## Cu2O(100) with 5.6 bridging OH per nm² (a model of copper's native oxide) versus amorphous SiO2 with 4.1 OH per nm², initial uptake of dichlorobis(cyclopentadienyl)hafnium with no inhibitor, precursor at 10 Pa
transition-state theory on rev-vdW-DF2//r2SCAN+rVV10 (no better than guessing on published processes) results
remark: this method missed its lab check on sticking probabilities; first steps on ideal surfaces, not a film's selectivity; one patch of a glass that a learned potential made; the limits are for a further step that takes 1 s or no time; the reference surface relaxed to a lower form; the slab has a lower form; this approach missed its lab check on selectivity; uptake on SiO2 may be too low
log₁₀ of uptake rate on oxidized Cu over SiO<sub>2</sub> (lower limit, 150 °C): 2.3
log₁₀ of uptake rate on oxidized Cu over SiO<sub>2</sub> (lower limit, 250 °C): 2.1
log₁₀ of uptake rate on oxidized Cu over SiO<sub>2</sub> (lower limit, 350 °C): 2.0
upper estimate of the log10 relative uptake rate, surface-oxidized Cu versus SiO<sub>2</sub>, at 150 °C: 3.8
upper estimate of the log10 relative uptake rate, surface-oxidized Cu versus SiO<sub>2</sub>, at 250 °C: 4.1
upper estimate of the log10 relative uptake rate, surface-oxidized Cu versus SiO<sub>2</sub>, at 350 °C: 3.8